Computed values

PBEsol+SOC run on V2Ag3Au5 in Amm2 finished: net spin moment = 0.33 μ_B/atom
LDA run on Cd2HgS2Te in #119 finished: bulk modulus B_0 = 57 GPa
rVV10 run on Pb2SnI6 in R-3m finished: mean atomic volume = 42.3 Å3/atom
HSE06 run on Ag2P in Fm-3m finished: mean atomic volume = 18.6 Å3/atom
rVV10 run on HfPt2S6 in #148 finished: enthalpy of formation = -0.81 eV per atom
PET-OMat-S (machine-learned potential) run on Mn2InGe in #123 finished: minimum optical phonon frequency ω_min at the Γ point (imaginary modes negative) = 83.21 cm^-1
r2SCAN+D4 run on K2InCl5 in #5, at the lattice parameters of K2InBr5 finished: calculated smallest valence-to-conduction band gap at the same k-point = 4.241 eV
PBEsol run on MgPt2Cd in I4/mmm finished: stiffness matrix element C13 = 132.4 GPa, stiffness matrix element C33 = 202.0 GPa, stiffness matrix element C44 = 82.61 GPa, ν (Hill average) = 0.321, isotropic aggregate V_P = 4.186 km s⁻¹, transverse wave speed c_T in a polycrystalline solid = 2.150 km s⁻¹
rev-vdW-DF2 run on Sr2Mo4Si3GeC2 in #107 finished: calculated energy band gap = 0.00 eV
HSE06 run on Al3NP2 in #44, 5 GPa finished: calculated energy band gap = 0.90 eV
r²SCAN run on Sc3CoNiPt in #139 (remark: doubtful) finished: bulk modulus B_0 = 123 GPa
EV93 run on GaBP2 in #115, uniaxial ε_[100] = +1.6%, ε_⊥ = 0 finished: calculated energy band gap = 0.77 eV